formula & case & method & shortest distance from the molecule's I to an inhibitor's H [Å] & z(Ti, precursor) − z(top heavy atom, undisturbed layer) [Å] & adsorbate net charge from Bader analysis [e] \\
\hline
clean Cu(111) surface & TiI4 adsorbed on a full inhibitor layer of aniline (bound by aniline → C6H6N* + ½ H2; 5.4 per nm²), less one molecule per cell,, cell footprint 1.48 nm² & r2SCAN+rVV10 & 3.04 & 3.9 & -0.14 \\